DFT results

[r²SCAN+rVV10//rev-vdW-DF2] dissociation of adsorbed CCHCHCCHO into adsorbed CHCCHCHC and O on Rh(211) (remark: not checked against measurements; the slab's lower magnetic state isn't used): reaction energy with each species adsorbed separately = -0.34 eV
[rev-vdW-DF2//r²SCAN+rVV10] W(110) (clean surface), reaction Mo(CO)6 → Mo(CO)5* + CO* at a full inhibitor layer of pyridine (bound by pyridine → C5H4N* + ½ H2; 4.7 per nm²), less one molecule per cell,, 1.48 nm² surface unit cell (remark: not checked against measurements; other bonds change too; the inhibitors move aside, over an unknown barrier): E(adsorbed products) − E(separated reactants) = -1.79 eV